Calculated properties

crystal  symmetry  functional  remark  formation energy [eV per atom]
Co2CuAl  P4/mmm  r2SCAN  doubtful: it relaxed to a cell whose proportions differ from the given one's by over 8%  -0.2
ScMn2Al5  I4/mmm  SevenNet-0 (machine-learned potential)  -  -0.3
InGa6Sb4As3  R3m, No. 160  r2SCAN  -  -0.3
Ti12AlSi5C6  P-62m, No. 189  r2SCAN  -  -0.9
Ta-Ti-Co compound Ta2TiCo9  R3m, No. 160  r2SCAN  -  -0.1
TiV2SnS8  P2/m  r2SCAN+D3(BJ)  -  -1.0
HfVPtS6  Cm  HSE06  doubtful: it includes the strain energy of another functional's geometry  -1.0
Pb6SSe4Te  P3m1  PBEsol  -  -0.5
Ta8Ge (tantalum germanide)  I4/mmm, No. 139  MS-B86bl  -  -0.1
Sc-Os-Pd compound Sc2OsPd  P4/mmm, No. 123  OFR2  -  -0.7
MgCdRh8Zn4Sn2  I4/mmm, No. 139  r2SCAN+D3(BJ)-ATM+SOC  -  -0.5
Mg-Hf-Ag compound Mg4HfAg5  P4/mmm, No. 123  PBEsol  -  -0.2
Ag2MgGeSe2Te2  P1, No. 1  PBEsol  -  -0.2
Ir3Pt  I4/mmm  PET-OMat-S (machine-learned potential)  -  0.1
TaZr2Ru4Ge2Si2  Immm, No. 71  BLYP  doubtful: it includes the strain energy of another functional's geometry  -0.4
Ti-Mo-Al compound Ti5Mo4Al  P4/mmm, No. 123  PBEsol  -  -0.2